DFT results

At the r²SCAN level, Nb3V3Pt2 in R32 shows a mean atomic spin moment of vanadium including its induced spin density of 0.79 μB. At the r²SCAN+U+rVV10 level, K3NaFeCl6 in C2/c shows a mean atomic spin moment of iron including its induced spin density of 4 μB. At the r²SCAN+U level, Ba2CaCr2O6 in I4/mmm shows a mean atomic spin moment of chromium including its induced spin density of 3 μB. At the r²SCAN+U level, K2MnCl2F2 in I4/mmm shows a mean atomic spin moment of manganese including its induced spin density of 5 μB. At the r²SCAN level, NiSe5 in Cmmm shows a mean atomic spin moment of nickel including its induced spin density of 0.59 μB. According to r²SCAN+U+rVV10, Rb2KTiCl6 in Immm has a mean atomic spin moment of titanium including its induced spin density of 1 μB. At the r²SCAN level, BaSrFe2O6 in P4/mmm shows a mean atomic spin moment of iron including its induced spin density of 3.98 μB. At the r²SCAN+U level, Tb2Cu(SO4)2(TeO3)2 in P-1 shows a mean atomic spin moment of copper including its induced spin density of 1 μB. At the r²SCAN level, TaWO6 in Fm-3m shows a mean atomic spin moment of oxygen including its induced spin density of 0.17 μB. At the r²SCAN+U level, chalcomenite (CuSeO3·2H2O) shows a mean atomic spin moment of copper including its induced spin density of 1 μB. At the r²SCAN+U level, VWO4 in Pna21 shows a mean atomic spin moment of vanadium including its induced spin density of 2 μB and a mean atomic spin moment of tungsten including its induced spin density of 1 μB. According to r²SCAN+U, calcite-type vanadium borate has a mean atomic spin moment of vanadium including its induced spin density of 2 μB.